Calculated properties

When a free-standing (101) film of 5 cation layers cut from tetragonal (P42/nmc) HfO2 (indexed on a 3.6 × 3.6 × 5.2 Å cell, with 1 HCl taken up on each face per 45 Å² cell) is calculated with r2SCAN+rVV10 (remark: not checked against measurements), the interlayer spacing between cation layers 1 and 2 (numbered from the surface, averaged over both faces) is 2.924 angstrom and the interlayer spacing between cation layers 2 and 3 (numbered from the surface, averaged over both faces) is 2.935 angstrom.

When a freestanding (110)-oriented monoclinic ZrO2 (P21/c) thin film with a thickness of 3 cation layers (pristine surface) is calculated with r2SCAN+rVV10 (remark: not checked against measurements), the interlayer spacing between cation layers 1 and 2 (numbered from the surface with the higher vacuum level) is 1.459 angstrom and the interlayer spacing between cation layers 2 and 3 (numbered from the surface with the higher vacuum level) is 2.001 angstrom.

We ran r2SCAN+rVV10 on a freestanding (001)-oriented monoclinic Hf0.5Zr0.5O2 (P21/c) thin film with a thickness of 6 cation layers (alternating planes of hafnium and zirconium, uptake of 1 H2O per 27 Å² cell on each face) (remark: not checked against measurements; sensitive to the arrangement of H) and found that its interlayer spacing between cation layers 1 and 2 (numbered from the surface with the higher vacuum level) is 2.623 angstrom, its interlayer spacing between cation layers 2 and 3 (numbered from the surface with the higher vacuum level) is 2.615 angstrom, its interlayer spacing between cation layers 3 and 4 (numbered from the surface with the higher vacuum level) is 2.617 angstrom, its interlayer spacing between cation layers 4 and 5 (numbered from the surface with the higher vacuum level) is 2.614 angstrom and its interlayer spacing between cation layers 5 and 6 (numbered from the surface with the higher vacuum level) is 2.623 angstrom.